compound, system, method, remark, result
bare Cu(100) surface, "ordered monolayer of the thiol C8H18S (R-SH → RS* + ½ H2, R = octyl), 3.94 molecules per nm², 1 per cell", BEEF-vdW on rev-vdW-DF2 geometries, not checked against measurements; without the metal adatoms that real thiolates bind, grafting energy per molecule from the vapour onto the ungrafted surface (favourable when negative) -1.53 eV
bare Mo(110), "ordered monolayer of the carboxylic acid C12H24O2 (R-COOH → RCOO* + ½ H2, R = undecyl), 4.09 molecules per nm², 2 per cell", r²SCAN+rVV10 on rev-vdW-DF2 geometries, "not checked against measurements; a carboxylate has bent over, and binds through its carbon too", grafting energy per molecule from the vapour onto the ungrafted surface (favourable when negative) -3.30 eV
bare Ru(0001) surface, "ordered monolayer of the thiol C6H6S (R-SH → RS* + ½ H2, R = phenyl), 3.17 molecules per nm², 1 per cell", rev-vdW-DF2, not checked against measurements, "grafting energy per molecule from the vapour onto the ungrafted surface (favourable when negative) -2.75 eV; ΔE_rxn per unit area (vs uncoated surface + gas, negative if exothermic) -8.7 eV/nm²; work function of the surface without the monolayer 5.35 eV"
clean monoclinic WO₃(001), "ordered monolayer of the thiol C4H10S (R-SH → RS* + H*, R = butyl, H* on a surface anion), 3.69 molecules per nm², 2 per cell", rev-vdW-DF2, "not checked against measurements; protons moved, so the layer isn't quite the equation's product", "grafting energy per molecule from the vapour onto the ungrafted surface (favourable when negative) -1.20 eV; ΔE_rxn per unit area (vs uncoated surface + gas, negative if exothermic) -4.4 eV/nm²"
bare (0001) surface of α-Al₂O₃, "ordered monolayer of the carboxylic acid C13H23F3O2 (R-COOH → RCOO* + H*, R = 12,12,12-trifluorododecyl, H* on a surface anion), 3.41 molecules per nm², 2 per cell", BEEF-vdW on rev-vdW-DF2 geometries, not checked against measurements, grafting energy per molecule from the vapour onto the ungrafted surface (favourable when negative) -3.11 eV
"TiO₂(101) (anatase, clean surface)", "ordered monolayer of the carboxylic acid C13H10O2 (R-COOH → RCOO* + H*, R = biphenyl-4-yl, H* on a surface anion), 5.17 molecules per nm², 2 per cell", optB88-vdW on rev-vdW-DF2 geometries, "not checked against measurements; protons moved, so the layer isn't quite the equation's product", grafting energy per molecule from the vapour onto the ungrafted surface (favourable when negative) -1.84 eV
bare Au(111), "ordered monolayer of the phosphonic acid C6H7O3P (R-PO(OH)2 → RPO3H* + ½ H2, R = phenyl), 3.43 molecules per nm², 1 per cell", optB88-vdW on rev-vdW-DF2 geometries, not checked against measurements; without the herringbone reconstruction, grafting energy per molecule from the vapour onto the ungrafted surface (favourable when negative) -0.87 eV
clean monoclinic HfO₂(1̄11), "ordered monolayer of the sulfonic acid C8H18O3S (R-SO3H → RSO3* + H*, R = octyl, H* on a surface anion), 2.29 molecules per nm², 1 per cell", rev-vdW-DF2, not checked against measurements, "grafting energy per molecule from the vapour onto the ungrafted surface (favourable when negative) -3.71 eV; ΔE_rxn per unit area (vs uncoated surface + gas, negative if exothermic) -8.5 eV/nm²"
bare Co(0001) surface, "ordered monolayer of the carboxylic acid C9H18O2 (R-COOH → RCOO* + ½ H2, R = octyl), 5.44 molecules per nm², 2 per cell", BEEF-vdW on rev-vdW-DF2 geometries, not checked against measurements, grafting energy per molecule from the vapour onto the ungrafted surface (favourable when negative) -1.07 eV; work function of the surface without the monolayer 5.14 eV
bare Cu₂O(111) surface, "ordered monolayer of the thiol C7H8S (R-SH → RS* + H*, R = benzyl, H* on a surface anion), 4.84 molecules per nm², 3 per cell", BEEF-vdW on rev-vdW-DF2 geometries, "not checked against measurements; a non-stoichiometric surface may be more stable; the molecules pull a cation off the surface, and may etch it", grafting energy per molecule from the vapour onto the ungrafted surface (favourable when negative) -1.62 eV
bare Ta(110), "ordered monolayer of the carboxylic acid C19H38O2 (R-COOH → RCOO* + ½ H2, R = octadecyl), 4.35 molecules per nm², 1 per cell", rev-vdW-DF2, "not checked against measurements; a carboxylate has bent over, and binds through its carbon too", "grafting energy per molecule from the vapour onto the ungrafted surface (favourable when negative) -4.74 eV; ΔE_rxn per unit area (vs uncoated surface + gas, negative if exothermic) -20.6 eV/nm²"
bare TiN(100) surface, "ordered monolayer of the alkyne C10H18 (R-C≡CH → RCC* + ½ H2, R = octyl), 3.2 molecules per nm², 2 per cell", r²SCAN+rVV10 on rev-vdW-DF2 geometries, not checked against measurements, grafting energy per molecule from the vapour onto the ungrafted surface (favourable when negative) -1.07 eV; work function of the surface without the monolayer 2.79 eV